Within r²SCAN with HSE06 band edges, Mn_i in cubic ordered ZnSe0.25S0.75 [P-43m] (ordered phase of the alloy) (remark: a lower state may be missing; less sure for a partly filled d or f shell; the host's gap may be too narrow) is found to have an ε(2+/1+) − E_v of 1.96 eV and an E_c − ε(2+/1+) of 1.07 eV.
The Pt_Si-Li_i complex in Si (lowest-energy structure taken separately for each charge) was studied in DD-r²SCAN (remark: the spin is unsure), where its ε(1+/0) − E_v equals 0.49 eV, its shift per unit pressure of the (+1/0) defect level measured from the valence band edge, E_T − E_V equals 3 meV/GPa and its ∂(E_CBM − ε(+1/0))/∂P equals -20 meV/GPa.
Pd on Ge's site in rutile GeO2 [P42/mnm] (net spin 0 μB at charge 0 and 1 μB at charge -1) was studied in DD-r²SCAN, where its acceptor ionization energy (0/1-) equals 3.29 eV and its E_c − ε(0/1-) equals 1.71 eV.
Within r²SCAN+rVV10, B interstitial within a freestanding 1T-SnS2 monolayer (remark: depends on the cell's size; a carrier spreads over the cell; such values missed their lab check) is found to have an ε(1+/0) − E_v of 1.51 eV, a donor ionization energy (1+/0) of 0.45 eV and a CTL (+1/0) w.r.t. vacuum of -5.61 eV.
Pt_Li in ferroelectric NbLiO3 [R3c] was studied in r²SCAN with HSE06 band edges (remark: spin-orbit coupling matters here, and is left out; less sure for a partly filled d or f shell; the host's gap is unsure), where its ε(3+/1+) − E_v equals 3.31 eV, its E_c − ε(3+/1+) equals 1.72 eV, its ε(1+/1-) − E_v equals 3.36 eV and its E_c − ε(1+/1-) equals 1.67 eV.
Within DD-RSH-CAM, F_P in cubic ordered In0.25Al0.75P [P-43m] (ordered phase of the alloy) is found to have an ε(2+/0) − E_v of 0.97 eV and an E_c − ε(2+/0) of 1.58 eV.
Interstitial Pt in GaAl7N8 [Cm] (an ordered alloy) was studied in HSE (remark: a lower state may be missing; not converged with the cell's size; spin-orbit coupling matters here, and is left out; less sure for a partly filled d or f shell; a charge may not be stable; the host's gap may be too narrow; this method missed its lab check), where its acceptor ionization energy (0/1-) equals 4.46 eV and its E_c − ε(0/1-) equals 0.77 eV.
Ge on Ta's site in B-Ta2O5 [C2/c] was studied in r²SCAN with HSE06 band edges (remark: a charge may not be stable; the host's gap is unsure; this method missed its lab check), where its ε(1-/3-) − E_v equals 4.41 eV and its E_c − ε(1-/3-) equals 0.33 eV.
Within HSE06 + a hydrogenic model with r²SCAN's band mass, Er_Sr in Aurivillius-phase Ta2Bi2SrO9 [Cmc21] (remark: the host's gap is unsure; this method missed its lab check; 4f levels left out) is found to have an ε(1+/0) − E_v of 3.76 eV and a donor ionization energy (1+/0) of 0.00 eV.
The O_N-V_Ga complex in GaN (N↑ − N↓ equivalent to 2 μB at q = 0 and 1 μB at q = -1) was studied in r²SCAN (remark: the spin is unsure; this method missed its lab check), where its acceptor ionization energy (0/1-) equals 0.98 eV and its E_c − ε(0/1-) equals 1.38 eV.
Within DD-r²SCAN, Ge on Si's site next to N on O's site in alpha-quartz SiO2 [P3221] (in its lowest form at each charge) (remark: its two charges lie on unlike sites or axes; not checked against measurements) is found to have an ε(1+/0) − E_v of 2.91 eV, a shift per unit pressure of the (+1/0) defect level measured from the valence band edge, E_T − E_V of 7 meV/GPa and a ∂(E_CBM − ε(+1/0))/∂P of 122 meV/GPa.
Within HSE, the Hf_Y-O_i complex in cubic Y2O3 [Ia-3] (lowest-energy structure taken separately for each charge) (remark: not checked against measurements) is found to have an ε(1-/2-) − E_v of 5.59 eV, a shift per unit pressure of the (-1/-2) defect level measured from the valence band edge, E_T − E_V of 24 meV/GPa and a ∂(E_CBM − ε(-1/-2))/∂P of 5 meV/GPa.
Mg on Si's site in 3C-SiC [F-43m] (net spin 1 μB at charge -1 and 0 μB at charge -2) was studied in r²SCAN (remark: this method missed its lab check), where its ε(1-/2-) − E_v equals 0.96 eV and its E_c − ε(1-/2-) equals 0.77 eV.
Mn_i in monoclinic WO3 [P21/c] was studied in DD-RSH-CAM (remark: a lower state may be missing; a less sure level; less sure for a partly filled d or f shell; this method missed its lab check), where its ε(3+/2+) − E_v equals 1.40 eV, its E_c − ε(3+/2+) equals 2.46 eV, its ε(2+/1+) − E_v equals 3.58 eV and its E_c − ε(2+/1+) equals 0.28 eV.
Within HSE, Ge_S in rock-salt PbS (remark: spin-orbit coupling matters here, and is left out; a lower state may be missing; this method missed its lab check) is found to have an ε(1-/2-) − E_v of 0.16 eV and an E_c − ε(1-/2-) of 0.64 eV.
Within DD-r²SCAN, Na on In's site in bixbyite In2O3 [Ia-3] (on the In site with 6 O neighbours at a mean 2.18 Å, net spin 1 μB at charge -1 and 0 μB at charge -2) (remark: one charge is never the lowest (negative U)) is found to have an ε(1-/2-) − E_v of 1.71 eV and an E_c − ε(1-/2-) of 1.81 eV.
W_i in orthorhombic Sb2Se3 was studied in r²SCAN+rVV10 with HSE06 band edges (remark: a lower state may be missing; spin-orbit coupling matters here, and is left out; less sure for a partly filled d or f shell; a charge may not be stable), where its ε(5+/4+) − E_v equals 0.54 eV, its E_c − ε(5+/4+) equals 0.87 eV, its ε(4+/3+) − E_v equals 0.62 eV, its E_c − ε(4+/3+) equals 0.79 eV, its ε(1-/3-) − E_v equals 1.15 eV and its E_c − ε(1-/3-) equals 0.26 eV.
Within HSE, Sn_C in orthorhombic Si2CN4 [Aea2] (remark: the carriers may be the host's own; a charge may not be stable; the host's gap may be too narrow) is found to have an ε(2+/0) − E_v of 0.74 eV and an E_c − ε(2+/0) of 5.04 eV.
Within DD-RSH-CAM, interstitial Ni in rhombohedral LaAlO3 [R-3c] (remark: a lower state may be missing; less sure for a partly filled d or f shell; r2SCAN misplaces the host's 4f levels; the carriers may be the host's own; a charge may not be stable; the host's gap may be too wide; this method missed its lab check) is found to have an ε(4+/2+) − E_v of 0.55 eV and an E_c − ε(4+/2+) of 5.86 eV.
Within r²SCAN+rVV10 with HSE06 band edges, Au_In in cubic ordered In0.75Al0.25As [P-43m] (ordered phase of the alloy) (remark: spin-orbit coupling matters here, and is left out; less sure for a partly filled d or f shell) is found to have an acceptor ionization energy (0/1-) of 0.61 eV and an E_c − ε(0/1-) of 0.43 eV.
Within r²SCAN, Ni interstitial in a-SrTiO3 (averaged over the lowest-energy site in each cell) (remark: not checked against measurements; a learned potential made the glass) is found to have an ε(3+/2+) − E_v of 0.52 eV, an ε(2+/1+) − E_v of 2.20 eV and an ε(1+/0) − E_v of 2.85 eV.
Within PBEsol on r²SCAN geometries, an extra Mo atom in amorphous As2Se3 (mean over cells' lowest sites) (remark: not checked against measurements; a learned potential made the glass; the guest binds to a flaw of the glass in some cells; inside a band) is found to have an ε(5+/4+) − E_v of -0.66 eV and an ε(4+/2+) − E_v of -0.35 eV.
Within G0W0 from r²SCAN + r²SCAN relaxation energies, Co_Sc in bixbyite Sc2O3 (site 8a, first coordination shell 6 × O, average site–O distance 2.12 Å) (remark: less sure for a partly filled d or f shell; the host's gap may be too narrow; not converged with the cell's size; not checked against measurements) is found to have an ε(1+/0) − E_v of 1.67 eV.
Pt_Ce in ceria (CeO2) was studied in r²SCAN with HSE06 band edges (remark: spin-orbit coupling matters here, and is left out; less sure for a partly filled d or f shell; r2SCAN misplaces the host's 4f levels; an unsure finite-size correction; the host's gap may be too narrow), where its ε(6+/3+) − E_v equals 0.93 eV and its E_c − ε(6+/3+) equals 2.70 eV.